Calculated properties

We ran r2SCAN meta-GGA on monoclinic NO15W6 in P2/m, monoclinic and found that its ΔEf is -2.1 eV atom⁻¹.

When orthorhombic O4SnW (temperature: 900, bands: hse06, carriers: electrons, doping: 19) is calculated with perturbation theory (r2SCAN+U), the ε∞ used in AMSET is 6.3.

When tetragonal Ru2ScTi in P4/mmm, tetragonal is calculated with DFT (PBEsol), the magnetic moment per atom is 0.0 μ_B/atom.

We ran Boltzmann equation in r2SCAN+rVV10 on tetragonal Ge4PbSi3 in I-42m, tetragonal (temperature: 300) and found that its average lattice thermal conductivity at 300 K (r2SCAN+rVV10) is 22.3 W/(m·K), its r2SCAN BTE phonon thermal conductivity κph in the direction of poorest heat conduction at 300 K is 17.74 W/(m·K), its max-to-min anisotropy ratio of the phonon thermal conductivity at 300 K from r²SCAN BTE calculations is 1.38, its r2SCAN Boltzmann-equation mean phonon linewidth relative to frequency at 300 K is 0.31 % and its fraction of the phonon thermal conductivity carried by interband tunneling at 300 K (r2SCAN BTE) is 0.44 %.